Calculations on NiTi<sub>7</sub>Si<sub>8</sub> (Pm, #6) (biaxial ε<sub>∥</sub> = -2.4%, (001) plane) with GGA-PBEsol yield a density of states within about 0.4 eV of the Fermi energy of 0.534 states/eV per atom, a strain energy E<sub>s</sub> of 14.97 meV/atom and a mean in-plane stress σ<sub>∥</sub> (positive = tensile) of -7.331 GPa.
Calculations on Co<sub>3</sub>NiLi<sub>2</sub>O<sub>8</sub> (R3m, #160) (pressure: 6 GPa) with GGA-PBE yield a density of states within about 0.4 eV of the Fermi energy of 0.560 states/eV per atom, a spin polarisation near the Fermi level of 19.36 % and a largest on-site spin moment of 1.500 μB.
With LAK, we obtain for VZr<sub>3</sub>N<sub>4</sub> (Pm-3m, #221) a density of states within about 0.4 eV of the Fermi energy of 0.196 states/eV per atom and a largest on-site spin moment of 2.227 μB.
Calculations on FeScGe (P-62m, #189) (non-spin-polarized) with GGA-PBE yield a density of states within about 0.4 eV of the Fermi energy of 0.837 states/eV per atom.